Compound	Space group	Functional	net spin moment [μ_B/atom]
orthorhombic NpO12Pu3Rb4	Immm, #71	r²SCAN	0.00
La2MnPt4Ge3	P-4m2	r²SCAN	0.00